DFT results

At the DFT-r2SCAN level, In3MoHf4 (P4/mmm) shows a resistivity–mean free path product along the worst axis of 86.4 ×10⁻¹⁶ Ω m².
According to DFT-r2SCAN, RhMg2LaBa (P4/mmm) has a real dielectric function ε1(633 nm) of 1.5 and an optical dielectric constant (imaginary part, 633 nm) of 13.
According to r2SCAN+U+rVV10, MoCaKCl6 (P-31c) has an average partial charge on potassium by Bader partitioning of 0.87 e, an average partial charge on calcium by Bader partitioning of 1.60 e, an average partial charge on molybdenum by Bader partitioning of 1.76 e and an average partial charge on chlorine by Bader partitioning of -0.71 e.
At the DFT-r2SCAN level, RuCoY2Si2 (P-4m2) shows a site-projected magnetic moment of Co of 0.11 Bohr magnetons and a site-projected magnetic moment of Ru of -0.05 Bohr magnetons.